Computed values

| compound | system | theory | remark | Arrhenius activation energy referenced to the adsorbed state at 250 °C [eV] | common logarithm of the forward reaction rate coefficient (per second, from the adsorbed state) at 250 °C | log10(k_rev/s⁻¹) at 250 °C | log10 of the reaction probability per surface collision at 250 °C |
|---|---|---|---|---|---|---|---|
| amorphous TiO2 surface with an OH density of 4.1 nm⁻² | reaction O-H* + Ti(NMe2)4 → O-Ti(NMe2)3* + HNMe2 (Ti(NMe2)4 = tetrakis(dimethylamido)titanium) at a full inhibitor layer of bis(dimethylamino)dimethylsilane (bound by SiMe2(NMe2)2 + H* → SiC4H12N* + C2H7N; 2.0 per nm²), less one molecule per cell,, 1.46 nm² cell, gas at 10 Pa | transition-state theory on rev-vdW-DF2//r²SCAN+rVV10 | not checked against measurements; an unconfirmed saddle; one patch of a glass that a learned potential made; with estimated vibrations | 0.69 | 6.5 | 3.2 | -7.9 |